1. inverse perovskite InLa3O, spin-orbit: if heavy: DFT-r2SCAN α²F-weighted log-average phonon energy from r2SCAN, including any correction for SOC 13.2 meV, λ × mean-squared phonon energy from r2SCAN (SOC correction included, if any) 104 meV²